Computed values

crystal & system & theory & remark & result \\
\hline
interstitial gallium near the interface between amorphous Al2O3 and the underlying amorphous InGaZn4O7 & 0.2 Å deep in a-Al2O3 from interface 1, 4 O bonded in charge state +3, 3 O + 2 Zn bonded in charge state +1 & HSE & one site in one model; one charge is only metastable; includes a wider rearrangement of the stack; the defect moves or rebonds away from this site; not converged with the cell's size; its depth differs with its charge; this method missed its lab check & ε(+3/+2) − E_VBM, a-InGaZn4O7 3.09 eV; E_CBM(a-InGaZn4O7) − ε(+3/+2) -0.62 eV; ε(+3/+2) − E_VBM, a-Al2O3 2.95 eV; E_CBM(a-Al2O3) − ε(+3/+2) 2.49 eV; ε(+3/+1) − E_VBM, a-InGaZn4O7 2.49 eV; E_CBM(a-InGaZn4O7) − ε(+3/+1) -0.01 eV \\
Zn on Hf's site near the interface of amorphous HfO2 on amorphous InGaZn4O7 & 1.9 Å into the amorphous HfO2 from interface 2, at a site bonded to 8 O & TASK & one site in one model; a metastable level in HSE06; involves a charge at which the stack's own anions bond to each other; not converged with the cell's size; a charge may be bound only by the small cell; the same calculation in HSE06 missed its lab check & ε(0/-1) − E_VBM, a-InGaZn4O7 1.51 eV \\